First-principles data

CoMgSiO4 (Pnma) by r2SCAN+U => mean phonon frequency (Mg) 331 cm-1, mean phonon frequency (Co) 202 cm-1, mean phonon frequency (Si) 586 cm-1, mean phonon frequency (O) 497 cm-1
FePtSbO6 (P-31c) by r2SCAN+U => mean phonon frequency (Fe) 216 cm-1, mean phonon frequency (Pt) 206 cm-1, mean phonon frequency (Sb) 235 cm-1, mean phonon frequency (O) 487 cm-1
half-Heusler IrZrSb by DFT (r2SCAN) => mean phonon frequency (Zr) 193 cm-1, mean phonon frequency (Ir) 128 cm-1, mean phonon frequency (Sb) 156 cm-1
cesium rubidium vanadium fluoride (Cs2RbV3F12) (P-1) by r2SCAN+U => mean phonon frequency (Cs) 53 cm-1, mean phonon frequency (Rb) 93 cm-1, mean phonon frequency (V) 322 cm-1, mean phonon frequency (F) 284 cm-1
strontium vanadium oxide (SrVO3) (P-1) by r2SCAN+U => mean phonon frequency (Sr) 123 cm-1, mean phonon frequency (V) 349 cm-1, mean phonon frequency (O) 419 cm-1
FeB-type CuLa by DFT (r2SCAN) => mean phonon frequency (La) 82 cm-1, mean phonon frequency (Cu) 113 cm-1
InGaO2 (R-3m) by DFT (r2SCAN) => mean phonon frequency 312 cm-1, Debye temperature of the mean phonon frequency 599 K, widest phonon gap 0 cm-1, zero point energy 58.1 meV/atom, isochoric specific heat at 298 K 0.372 J/(g K)
ErLiP4O12 (C2/c) by DFT (r2SCAN) => mean phonon frequency (Li) 389 cm-1, mean phonon frequency (Er) 126 cm-1, mean phonon frequency (P) 647 cm-1, mean phonon frequency (O) 538 cm-1
FeB2O4 (P-1) by r2SCAN+U => mean phonon frequency (Fe) 198 cm-1, mean phonon frequency (B) 834 cm-1, mean phonon frequency (O) 579 cm-1
zinc manganese sulfide (Zn4MnS5) (P3m1) by DFT (r2SCAN) => mean phonon frequency (Zn) 149 cm-1, mean phonon frequency (Mn) 168 cm-1, mean phonon frequency (S) 267 cm-1
La6BiO12 (R-3) by DFT (r2SCAN) => mean phonon frequency (La) 122 cm-1, mean phonon frequency (Bi) 149 cm-1, mean phonon frequency (O) 325 cm-1
copper magnesium manganese sulfide (Cu2MgMnS4) (I-42m) by DFT (r2SCAN) => mean phonon frequency (Cu) 132 cm-1, mean phonon frequency (Mg) 244 cm-1, mean phonon frequency (Mn) 191 cm-1, mean phonon frequency (S) 244 cm-1
platinum chromium oxide (Pt3CrO8) (P6_3mc) by DFT (r2SCAN) => mean phonon frequency (Pt) 204 cm-1, mean phonon frequency (Cr) 295 cm-1, mean phonon frequency (O) 502 cm-1
Ge2TeSe (Pm) by r2SCAN+rVV10 => mean phonon frequency (Ge) 117 cm-1, mean phonon frequency (Te) 98 cm-1, mean phonon frequency (Se) 117 cm-1
ZrIr (Cmcm) by DFT (r2SCAN) => mean phonon frequency (Zr) 174 cm-1, mean phonon frequency (Ir) 105 cm-1
calcium scandium ruthenium oxide (CaScRuO6) (P-31c) by DFT (r2SCAN) => mean phonon frequency 349 cm-1, Debye temperature of the mean phonon frequency 670 K, widest phonon gap 37 cm-1, zero point energy 64.9 meV/atom, isochoric specific heat at 298 K 0.614 J/(g K)